Simulation summary

Ge, Co substitutional, at the measured lattice, charge -2, spin 3/2, about Td symmetry, nucleus: Co with 4 Ge at 2.35 to 2.36 Å, part of the defect and with the most spin by hybrid DFT (HSE06) (remark: transition-metal guests' couplings missed their lab check; the orbital term is left out, and may be large) => cobalt-59 hyperfine interaction tensor eigenvalue closest to zero -59.2 MHz, principal component of A(⁵⁹Co) with intermediate magnitude -59.2 MHz, largest-magnitude principal value of the ⁵⁹Co hyperfine tensor -59.2 MHz, core contribution to the ⁵⁹Co Fermi-contact hyperfine constant -188 MHz
m-ZrO2, Co atom occupying a Zr lattice site, charge -1, spin 2, about C1 symmetry, nucleus: Co with 5 O at 1.89 to 2.30 Å, part of the defect and with the most spin by hybrid DFT (HSE06) (remark: transition-metal guests' couplings missed their lab check; the orbital term is left out, and may be large) => cobalt-59 hyperfine interaction tensor eigenvalue closest to zero -72.9 MHz, principal component of A(⁵⁹Co) with intermediate magnitude -198 MHz, largest-magnitude principal value of the ⁵⁹Co hyperfine tensor -223 MHz, core contribution to the ⁵⁹Co Fermi-contact hyperfine constant -208 MHz